Computed values

Task: estimate the PBE0-D3(BJ)/SMD//B3LYP-D4 result for aqueous acid attack by H3O⁺ on cluster-modeled low-k organosilicate (Si(CH3)2F-OSiH3) with hydrolytic Si-O bond rupture (3 further explicit waters, etchant at 1 mol/L, associative path) (remark: this method missed its lab check; probably too high, as the hydronium must stay beside the bond).
Answer: free energy of the pre-reaction complex with respect to the isolated reactants at 25 °C 30.8 kJ/mol, G(TS1) − ΣG(isolated reactants) at 25 °C (Si–O bond formation and 2 H transfers) 99.4 kJ/mol and Gibbs free energy change from the separated reactants to the product complex at 25 °C 48.2 kJ/mol

Q: What does LAK on r2SCAN geometries give for an O atom (bonded to 3 In and 1 Ga; to 2 In and 1 Ga without the defect; 2.46 Å from the defect) at an O vacancy holding one H (charge -1; as H on metal; the missing O was bonded to 2 In and 1 Ga; nearest metals Ga at 1.5 Å, In at 1.8 Å, In at 2.3 Å, Zn at 3.1 Å and Zn at 3.2 Å) in amorphous InGaZnO4 (cooled at 3 K/ps) (remark: such values missed their lab check; a learned potential made the glass; it may ionize in a larger cell; metals trap two of the electrons, and in HSE06 such forms are almost never as stable as charge +1)?
A: The ¹⁷O quadrupolar coupling constant C_Q is 3.50 MHz.

Q: What does harmonic transition-state theory on optB88-vdW//rev-vdW-DF2 give for the reaction Co(Cp)* → Co* + (Cp)* on Al/Co-terminated CoAl(110) (remark: the same calculation in rev-vdW-DF2 missed its lab check on barriers; a much lower path may exist; DFT didn't follow the whole path)?
A: The log10 k_fwd (s⁻¹) at 200 °C is -1.6, the log10 k_fwd (s⁻¹) at 300 °C is 0.9 and the log10 k_fwd (s⁻¹) at 400 °C is 2.6.

Q: What does harmonic transition-state theory on rev-vdW-DF2 give for Rh(CH2CHCH2)3* → Rh(CH2CHCH2)2* + CH2CHCH2* on Rh(111) precovered with 10.2 O atoms/nm² (1.57 nm² cell) (remark: this method missed its lab check on clean surfaces' barriers; the path may rise further; only an estimate, as no saddle converged; may be too fast, as any rise to the separated fragments isn't counted)?
A: The log10 k_fwd (s⁻¹) at 200 °C is 11.0, the log10 k_fwd (s⁻¹) at 300 °C is 11.3 and the log10 k_fwd (s⁻¹) at 400 °C is 11.5.

Task: estimate the DFT (LDA) result for ferroelectric HfO2 (space group Pca2_1) doped with aluminum at 12.5% of the cation sites in clusters of neighboring atoms and compensated by vacancies at 3.12% of the oxygen sites (stress-free, Hf28Al4O62 cell, single domain, axis 1 the long one and 3 along the polarization as counted from fluorite) (remark: not checked against measurements).
Answer: piezoelectric constant e33 -1.61 C/m², piezoelectric constant e31 -1.30 C/m², piezoelectric constant e32 -1.16 C/m², piezoelectric constant e15 -0.20 C/m² and piezoelectric constant e24 0.46 C/m²

Task: estimate the ωB97M-V//ωB97X-D3(BJ) result for the gas-phase dissociative electron attachment e⁻ + Ru(cod) → Ru⁻ + cod (cod: 1,5-cyclooctadiene) (remark: not checked against measurements; an atom's spin-orbit lowering may be too small).
Answer: 0 K thermochemical threshold energy 1.95 eV

Task: estimate the DFT-PBEsol result for a single W adatom on one layer of pseudomorphic Pd on W(110) (remark: not checked against measurements; the added element's arrangement is assumed).
Answer: adatom migration barrier for hopping in the most favourable direction 0.981 eV and exchange diffusion barrier with a surface atom 0.157 eV

Q: What does transition-state theory on r2SCAN+rVV10 give for MoOF4 adsorbed on a full inhibitor layer of (dimethylamino)trimethylsilane (bound by SiMe3(NMe2) + H* → SiC3H9* + C2H7N; 2.7 per nm²) on a-Al2O3 slab with 7.2 surface OH per nm² (1.11 nm² cell) (remark: not checked against measurements; one patch of a glass that a learned potential made; the slab has a lower form; with estimated vibrations)?
A: The molecular desorption activation energy from the local Arrhenius slope at 400 °C is 0.75 eV, the log10 of the prefactor of molecular desorption in s⁻¹ at 400 °C is 17.0, the log10(k_des/s⁻¹) for molecular desorption at 250 °C is 9.8, the log10(k_des/s⁻¹) for molecular desorption at 400 °C is 11.4 and the log10(k_des/s⁻¹) for molecular desorption at 550 °C is 12.4.